Computed values

We ran PBE+D3 on Ga3AlN4 (gallium aluminum nitride) (Pm) and found that its electron effective mass m* is 0.20 m_e.